Calculated properties

The etch step CH3Cl(g) → CH3 (on 1 O) + Cl (on 1 Ti), with the surface's Ti-O parted (CH3Cl breaking its C-Cl bond) on bare anatase TiO2(001) (A = 1.28 nm² per surface cell) was studied in r²SCAN+rVV10 (remark: not checked against measurements; the surface is metastable, as it has a lower form), where its E_ads before reaction (negative = bound) equals -0.62 eV and its energy change from the separated reactants to the product equals -1.49 eV.

an additional tin atom in the amorphous TaB2 matrix (optimized from starting points in the largest free-volume pockets, avg. over sites) was studied in DFT (r2SCAN) (remark: not checked against measurements; a learned potential made the glass), where its solution energy relative to bulk Sn equals 3.95 eV.

the third transition state in the aqueous cleavage of the Si-O bond of Si(OH)F2-OSiH3 (a cluster model of SiO2) by HF (2 further explicit waters, etchant at 1 mol/L, associative path; at this point: Si-O breaks) was studied in ωB97M-V/SMD//B3LYP-D4, where its Si-O Wiberg bond order (bond to the leaving group) equals 0.23, its net atomic charge of the silicon centre from intrinsic atomic orbitals equals 2.06 e and its IAO atomic charge on the departing O atom equals -0.86 e.

Within DD-r²SCAN, C on B's site in BN [F-43m] (net spin 1 μB at charge 0 and 0 μB at charge -1) (remark: one charge is never the lowest (negative U)) is found to have a (0/-1) CTL above the VBM of 5.52 eV and a (0/-1) CTL below the CBM of 1.16 eV.

Within TASK on r²SCAN+rVV10 geometries, an MFM capacitor at V = 0 (film: Pca21 Hf0.5Zr0.5O2 (001), both electrodes: Mo (110)) (8 cation planes thick, ordered alloy, bcc Mo strained to fit the film, abrupt single-domain model, polarization counted from cubic fluorite, with Hf in place of all the outermost cations at its top interface) (remark: not checked against measurements) is found to have a Δ[(φ_n,top + φ_n,bottom)/2] between polarization states (up − down) of -0.04 eV.

The reaction Ga* + 3 F* + 2 NH3(g) → Ga vacancy + GaF(NH2)2(g) + 2 HF(g) at a top Ga atom (originally bonded to 5 F) on GaF3(01-12) at its fivefold site (2.01 nm² cell) was studied in r²SCAN+rVV10 (remark: this method missed its lab check on which materials etch), where its overall reaction energy per removed atom equals 5.51 eV.

Within HSE06 (partly with r²SCAN force constants) + T-matrix and Boltzmann transport, W at the Ge position in rutile germania [P4_2/mnm] (defect charge +1, spin moment 1 μ_B, n_def = 1×10²⁰ cm⁻³, scattering by free carriers excluded, direction-averaged) (remark: the same calculation in r2SCAN missed its lab check on dopants that give free carriers; leaves out scattering by the defect's spin or reorientation) is found to have a κ_lat at 300 K with the defects modeled as pure mass disorder of 40.8 W/(m K).

Within G0W0@ωB97X-D3(BJ)//ωB97X-D3(BJ), gaseous GaMe2(AsH3) (name: (arsine)dimethylgallium) (remark: not checked against measurements) is found to have a binding energy of occupied level 1 counted down from the HOMO, degenerate levels counted once of 6.3 eV, a binding energy of occupied level 2 counted down from the HOMO, degenerate levels counted once of 9.2 eV, a binding energy of occupied level 3 counted down from the HOMO, degenerate levels counted once of 9.6 eV, a binding energy of occupied level 4 counted down from the HOMO, degenerate levels counted once of 10.3 eV, a binding energy of occupied level 5 counted down from the HOMO, degenerate levels counted once of 10.5 eV and a binding energy of occupied level 6 counted down from the HOMO, degenerate levels counted once of 13.3 eV.

C on Al's site next to Zn on Al's site in alpha-Al2O3 [R-3c] (charge -1, spin 1/2, about C1 symmetry, nucleus: Al with 6 O at 1.75 to 2.12 Å, 3.09 Å from the atom with the most spin) was studied in r²SCAN on HSE06 geometries (remark: the isotropic part lacks core polarization), where its isotropic hyperfine parameter a for ²⁷Al equals 17.8 MHz and its axial part b of the aluminum-27 hyperfine interaction (A∥ = A_iso + 2b) equals 1.54 MHz.

Within PBEsol ΔSCF on r²SCAN+rVV10 geometries, a surface W atom (bonded to 10 W, and to F of the adsorbate; 1.2 Å below the adsorbate-free surface's top heavy atom) beside reacted MoF6 (split into F5Mo (on O and W) and F (on W)) on W(110), with half a layer of O in threefold hollows (2×1) (coverage 0.88 per nm²) (remark: its lab check passed, but had no case like this; other products may be lower) is found to have an E_B(W 4f7/2) (E_F = 0, calibrated to one experimental line) of 31.32 eV and a W 4f7/2 CLS relative to the substrate component of -0.08 eV.

Within r²SCAN ΔSCF on r²SCAN+rVV10 geometries, a Cl atom (in Cl4W; bonded to W, and to 2 Cu of the surface) of the adsorbed product of the step WCl5 → WCl4* + Cl* on uncovered (111) face of copper (adsorbate coverage of 1.14 per nm²) (remark: not checked against measurements; may be in another magnetic state; the product may have lower forms) is found to have a Cl 2p3/2 binding energy shift relative to Cl bonded to H in gas-phase HCl (work function of the adsorbate-free surface added) of -4.33 eV, a Cl 2p3/2 BE shift, initial-state part (adsorbate-free surface WF added, reference: Cl bonded to H in gas-phase HCl) of 0.58 eV and an electronic relaxation part of the work-function-corrected chlorine 2p3/2 XPS shift vs. Cl attached to H in HCl vapour (Φ of the adsorbate-free surface added) of -4.91 eV.

the reaction cyclo[CH2CH2CH2CHCH2CH2CHCH]* → cod* + H* on Al/Cu-terminated θ-CuAl2(101) (cod: 1,5-cyclooctadiene) was studied in harmonic transition-state theory on optB88-vdW//rev-vdW-DF2 (remark: the same calculation in rev-vdW-DF2 missed its lab check on barriers; the barrier may be too low, as DFT didn't follow the whole path), where its log10(k_f/s⁻¹) at 200 °C equals 0.0, its log10(k_f/s⁻¹) at 300 °C equals 2.3, its log10(k_f/s⁻¹) at 400 °C equals 3.9 and its common logarithm of the rate constant of the back reaction in s⁻¹ per site, at 300 °C and unit coverages equals 5.4.